Simulation summary

1. Si(100)-2×1 with the dangling bond of every dimer atom saturated by one Cl, etch step (*Si)2CCl2 + HCl(g) → (*Si)CHCl2 + *SiCl (HCl breaking the C-Si back bond; once the site has reacted with 1 Cl2; C in place of the reacting Si atom), computational cell spanning 1.18 nm² in the surface plane: r2SCAN+rVV10 (remark: not checked against measurements; includes the strain of a crowded layer) E_ads of the reactant (negative if bound) -0.16 eV, reaction energy from separated reactants to product -0.62 eV
2. tetragonal PbTiO3 (P4mm), interstitial Co, in the growth that favours it most, with chemical potentials relative to the elements of 0 eV for Co: r2SCAN with HSE06 band edges (remark: a lower state may be missing; an unsure finite-size correction; not checked against measurements) formation energy at the VBM for charge state +5 -1.90 eV
3. gaseous BiCl2⁺, singlet, cation of: bismuth dichloride: ωB97X-D3(BJ) harm. freq. (mode 1/3, ascending) 130 cm⁻¹, harm. freq. (mode 2/3, ascending) 407 cm⁻¹, harm. freq. (mode 3/3, ascending) 423 cm⁻¹
4. monoclinic HfO₂, Coᵢ, spin magnetic moments of 1 and 0 μB in charge states -2 and -3, respectively: DD-r2SCAN + one-dimensional multiphonon theory with HSE06 coupling (remark: one charge is never the lowest (negative U); may be a broken-symmetry spin state; other routes probably dominate; such values missed their lab check badly, and real capture can be far faster) σ_n(T = 300 K) for direct multiphonon capture of an electron at a defect of charge -2 9e-21 cm²
5. the reaction SiCl3OC(CH3)(CHC(CH3)(O))* → SiCl2OC(CH3)(CHC(CH3)(O))* + Cl* on Ru/Si-terminated CsCl-type RuSi(110): harmonic transition-state theory on rev-vdW-DF2 (remark: this method missed its lab check on barriers; a lower, chelated state may have been missed) decadic logarithm of the forward rate coefficient in s⁻¹ at 200 °C 5.4, decadic logarithm of the forward rate coefficient in s⁻¹ at 300 °C 6.6, decadic logarithm of the forward rate coefficient in s⁻¹ at 400 °C 7.4
6. a Ga dangling bond (backed by three N) near the interface of SiO2 on GaN(1-100), 0.7 Å into the GaN from interface 1, total charge 0, reaction: Ga• + H2 → Ga-H + H: HSE06 (remark: one path at one site in one model; not checked against measurements) E_IS relative to neutral DB + H₂(g) 0.47 eV, energy of the separated products relative to the separated reactants 1.21 eV
7. a-Si₃N₄ with 4.3 NH₂/nm² and 4.3 NH/nm², reaction [C5H7O2]* + MoO2Br2 → Br* + [C5H7O2]MoO2Br at a full inhibitor layer of acetylacetone (enol) (bound by Hacac + NH2* → C5H7O2* + NH3; 3.4 per nm²), less one molecule per cell,, cell footprint 1.16 nm²: rev-vdW-DF2//r2SCAN+rVV10 (remark: not checked against measurements; its edge-sharing tetrahedra may be unusually reactive; one patch of a glass that a learned potential made; the slab has a lower form) energy of the transition state with respect to the separated reactants 1.83 eV, surface reaction barrier starting from the adsorbed state 2.63 eV, ΔE, separated reactants → adsorbed products 0.38 eV, energy of the separated products relative to the separated reactants 0.14 eV
8. CaSi (Cmcm), stoichiometric composition: RPBE + transition-state theory with r2SCAN vibrations (remark: the same calculation in r2SCAN missed its lab check on diffusion in compounds; a lower path may exist) Arrhenius activation energy of the c-axis mass-transport diffusion coefficient of complete formula units (not a tracer coefficient) at 300 °C 2.37 eV, log10 of the mass-transport (not tracer) diffusion coefficient of whole formula units in cm²/s at 100 °C along the c axis -32.5, log10 of the mass-transport (not tracer) diffusion coefficient of whole formula units in cm²/s at 300 °C along the c axis -21.4, log10 of the mass-transport (not tracer) diffusion coefficient of whole formula units in cm²/s at 400 °C along the c axis -18.3
9. S substituting for one Si atom in the outermost atomic layer of Si-terminated Mo₃Si(110): BEEF-vdW on rescaled rev-vdW-DF2 geometries (remark: the same calculation in rev-vdW-DF2 missed its lab check on pure metals) S_Si defect formation energy with chemical potentials from gas-phase H₂S minus H₂ for S and the elemental solid for Si -0.87 eV, solute segregation energy (zero at the corresponding site 3.2 Å deep, negative where this site is more stable) -3.32 eV
10. hydrogenated amorphous silicon nitride (SiN:H) with 20% H (modelled as Si44N62H26), reaction Si-N + CH3OH → Si-OCH3 + H-N of one molecule with one Si-N bond, at one 1.79 Å bond picked for a low transition state and for a low product, with the attacked Si bonded to 1 H and 3 N, and the leaving N to 1 H and 2 Si at angles of 109° and 136° to the bond: r2SCAN+rVV10 (remark: the glass is a bond-switching model; includes a lasting rearrangement of the glass) zero-point energy correction to the pre-reaction complex energy (relative to the free gas and the empty glass) 0.07 eV
11. amorphous MoO3 with 4.1 OH per nm² (a model of molybdenum's native oxide), butylphosphonic acid adsorbed, 1.46 nm² cell: transition-state theory on ωB97M-V//r2SCAN+rVV10 (remark: not checked against measurements; one patch of a glass that a learned potential made) Arrhenius E_des for intact molecular desorption at 250 °C 1.55 eV, log10(k_des/s⁻¹) for molecular desorption at 150 °C 1.6, log10(k_des/s⁻¹) for molecular desorption at 250 °C 5.2, log10(k_des/s⁻¹) for molecular desorption at 350 °C 7.6, log10(k_des/s⁻¹) for molecular desorption at 450 °C 9.3
12. a free-standing (-111) film of 8 cation layers cut from monoclinic (P21/c) ZrO2, bare: r2SCAN+rVV10 (remark: not checked against measurements) average cation Bader charge in cation layer 1 from the surface (averaged over both surfaces) 2.64 e, average cation Bader charge in cation layer 2 from the surface (averaged over both surfaces) 2.68 e, average cation Bader charge in cation layer 3 from the surface (averaged over both surfaces) 2.68 e, average cation Bader charge in cation layer 4 from the surface (averaged over both surfaces) 2.68 e
13. AlF3 adsorbed on Rh(111): RPBE//rev-vdW-DF2 (remark: the same calculation in rev-vdW-DF2 missed its lab check) adsorption energy E_ads (negative = bound) -0.56 eV, ΔE_f (vs. Al(s), HF(g), H₂(g)) -4.07 eV
14. SiBr2I2 adsorbed on Si-terminated C54-TiSi2(111): rev-vdW-DF2 (remark: this method missed its lab check on binding energies) adsorption free energy in the harmonic approximation at 200 °C and 10 Pa 0.69 eV, adsorption free energy in the harmonic approximation at 300 °C and 10 Pa 0.96 eV, adsorption free energy in the harmonic approximation at 400 °C and 10 Pa 1.22 eV
15. Si₂H₆* -> SiH₃SiH₂* + H* on δ-Ni₂Si(100) with Ni termination, in the b < a < c setting: RPBE//rev-vdW-DF2 (remark: it probably has a faster way to split) activation energy from the adsorbed reactant 0.03 eV, TS energy vs. gas-phase reactant -2.03 eV
16. MoSi₂ (I4/mmm), C11b, [100](001) shear, all other σ_ij = 0: r2SCAN minimum Si–Si distance at maximum stress among atoms that are neighbors in the unstrained crystal 2.43 Å, largest separation of initially neighboring silicon atoms at the highest stress reached 3.02 Å, smallest molybdenum–silicon separation at maximum stress between atoms that were neighbours at zero strain 2.49 Å, longest Mo-Si distance at maximum stress among pairs that are neighbours in the undeformed lattice 2.83 Å
17. CCN_ad → CN_ad + C_ad step on the Si-terminated IrSi(011) slab (bulk cell with b < a < c): RPBE//rev-vdW-DF2 activation energy from the adsorbed reactant 1.61 eV
18. Si-N cleavage reaction in the SiN_x wet etch by aqueous H₃PO₄ (model cluster Si(NH₂)₃-NH₂), plus 3 explicit H2O, etchant conc. 1 M, proceeding associatively on a path other than the lowest found: r2SCAN-D4/SMD//B3LYP-D4 (remark: this method missed its lab check; ωB97M-V's Si-N barriers are far below those from measured etch rates) activation free energy at 25 °C (largest rise from the reactants or any earlier minimum) 45.7 kJ mol⁻¹
19. tungsten cluster containing 6 atoms, supported on silver(111), adsorbed without reacting with the surface: r2SCAN+rVV10 (remark: this method missed its lab check; rests on an intact structure that is metastable against reacting with the surface) energy of the heaped or upright form less the flat-lying form -1.06 eV
20. amorphous Al₂O₃ sandwiched between TiN(001) electrodes with 5.2 additional O atoms/nm², N atom (bonded to 6 Ti at 1.97 to 2.55 Å; 2.2 Å from the defect's centre; 1.9 Å into the electrode from the electrode's outer plane) at interstitial O (3.2 Å into the electrode from the electrode's outer plane) in a stack: LAK ΔSCF on r2SCAN geometries (remark: atoms' shifts narrowly missed their lab check; one small model of the interface; the stack has a lower, rebuilt form) defect-induced shift in the N 1s binding energy of the same atom -0.77 eV
21. vitreous HfSiO₄, reaction Hf-O + HCl → Hf-Cl + H-O of one molecule with one Hf-O bond, one typical site: 2.24 Å bond, attacked Hf with 6 O neighbors, leaving O with 1 Si and 2 Hf neighbors, angles to the bond 104° and 127°: PBE0-D3(BJ) on r2SCAN+rVV10 geometries (remark: a learned potential made the glass) calculated band gap at Γ of the host cell before the molecule is added 6.71 eV
22. Si–Si bond rupture in aqueous medium with HF as the etching species (silicon represented by the cluster SiH₂(SiH₃)–SiH₃), 1 M etchant, +3 explicit H2O, direct reaction, no adduct formed: ωB97M-V/C-PCM//B3LYP-D4 (remark: this method missed its lab check; the change with temperature is unreliable) lg(k/s⁻¹) per bond from Eyring theory at 80 °C and c(etchant) = 1 mol/L -5.0
23. the second intermediate in the aqueous cleavage of the Si-O bond of SiF3-OGe(OH)3 (a cluster model of SiGe's oxide) by H3PO4, 3 further explicit waters, etchant at 1 mol/L, associative path; at this point: adduct: ωB97M-V/SMD//B3LYP-D4 Wiberg bond index of the Si–O bond to the leaving group 0.58, IAO partial charge of the central Si 1.96 e, IAO-derived partial atomic charge on the O being displaced -0.98 e
24. the aqueous equilibrium [Au(H2O)4]³⁺ + C6H5N3 ⇌ [Au(C6H5N3)(H2O)3]³⁺ + H2O, ligand, in any protonation state: benzotriazole: ωB97M-V/SMD//B3LYP-D4 with 12 explicit outer waters plus a DLPNO-CCSD(T) correction found without them (remark: the same calculation in ωB97M-V/SMD missed its lab check; the method's mean absolute error on like measurements is 2.3 log units) common logarithm of the equilibrium binding constant at 25 °C 8.0